* amorphous InGaZnO$_4$ with a low mass density of 5.53 g cm⁻³, Zn atom (bonded to 4 O; 2.96 Å from the defect) at interstitial H (charge +1; as a hydroxyl; nearest metals In at 2.6 Å, In at 2.7 Å, Zn at 2.8 Å, Zn at 3.0 Å and In at 3.1 Å): LAK on r²SCAN geometries (remark: such values missed their lab check; a learned potential made the glass) ⁶⁷Zn quadrupolar coupling constant C_Q -24.3 MHz